compound; system; functional; remark; energy change from the bare film (per O replaced by 2 F, taking up HF and giving off H2O, negative if favorable) [eV]
a free-standing (110) film of 2 cation layers cut from tetragonal (P42/nmc) ZrO2; indexed on a 3.6 × 3.6 × 5.2 Å cell, with 2 × (O replaced by 2 F) on each face per 26 Å² cell; r2SCAN on r2SCAN+rVV10 geometries; "not checked against measurements; the film left that phase as it relaxed, and what it became depends on the search; the bare film was held to its symmetry"; -3.541